RbAlSbH in P3m1 was studied in HSE06, where its volume equals 27 Å³/atom.